Simulation summary

A neutral Ge-site vacancy (V_{Ge}) (site 1 of 5) in Sn₂Ge₅Se₂Te₅ (Cm) (42-atom cell) was studied in CAM-B3LYP+SOC (remark: doubtful: the k-mesh, or the interpolation on it, may be too coarse), where its calculated largest spacing between adjacent energy levels near the Fermi level equals 1.452 eV and its calculated electronic gap between occupied and empty levels equals 0.532 eV.